Formula  Symmetry  Case  Method  Remark  Result
alpha-quartz silica  -  carbon–sodium complex (C_{Si}–Na_{i}), charge 0, C1 symmetry, local vibrational mode: the 2nd highest of 2, in a phonon gap  PBEsol at r²SCAN's lattice  its lab check passed, but had no case like this; may lie within the host's longitudinal optical band  harmonic wavenumber 867 cm-1
β-silicon nitride  -  phosphorus–phosphorus complex (P_{Si}–P_{Si}), charge -2, C1 symmetry, local vibrational mode: the highest of 4 found about its light atoms, mainly a stretch of N-P  HSE06 at r²SCAN's lattice  further local modes may be missing  harmonic wavenumber 1303 cm-1
silicon  -  oxygen on a lattice site (O_{Si}), charge -1, C2v symmetry, local vibrational mode: the 2nd highest of 2, mostly of atoms other than the defect's O  HSE06 at r²SCAN's lattice  -  harmonic wavenumber (64-site cell, one k-point) 559 cm-1
bixbyite In2O3  Ia-3  N on O's site, charge 0, C1 symmetry, local vibrational mode: the only one, mainly a stretch of In-N  RPBE at r²SCAN's lattice  its lab check passed, but had no case like this; may lie within the host's longitudinal optical band  harmonic wavenumber 642 cm-1
wurtzite GaN  P63mc  interstitial O, charge 0, Cs symmetry, local vibrational mode: the 2nd highest of 3, in a phonon gap  r²SCAN  its lab check passed, but had no case like this  harmonic wavenumber 451 cm-1; harmonic wavenumber (¹⁸O in place of ¹⁶O at the defect's O) 448 cm-1; harmonic wavenumber (¹⁵N in place of ¹⁴N at an N 1.46 Å from the defect's O) 442 cm-1
gaseous ReOCl⁻  -  doublet, anion of: chlorooxorhenium  ωB97X-D3(BJ)  -  harmonic wavenumber (mode 1 of 4 in ascending order) 16 cm-1; harmonic wavenumber (mode 2 of 4 in ascending order) 25 cm-1; harmonic wavenumber (mode 3 of 4 in ascending order) 325 cm-1; harmonic wavenumber (mode 4 of 4 in ascending order) 1026 cm-1
hydroxylated m-HfO2(-111) with 2.3 terminal and 2.3 bridging OH groups per nm²  -  band of the skeletal bend at C bonded to two C and N (mixed with the skeletal bend at CH bonded to two C; the 2nd highest in wavenumber of 4 such; one mode per cell) at the reacting site after the step OH* + aniline → NHPh* + H2O, cell area 1.3 nm²  rev-vdW-DF2  such values missed their lab check in r2SCAN+rVV10; the product may have lower forms  harmonic wavenumber 540 cm-1
2H-MoS2  P63/mmc  C on S's site, 2H polytype, at the measured lattice, charge 0, C3v symmetry, local vibrational mode: the 2nd highest of 2  HSE  -  harmonic wavenumber 606 cm-1
sapphire (aluminum oxide)  -  carbon–oxygen complex (C_{Al}–O_{i}), charge +1, C1 symmetry, local vibrational mode: the 4th highest of 4  r²SCAN  its lab check passed, but had no case like this  harmonic wavenumber 937 cm-1; harmonic wavenumber (¹³C in place of ¹²C at the defect's C) 934 cm-1; harmonic wavenumber (¹⁸O in place of ¹⁶O at the defect's O) 925 cm-1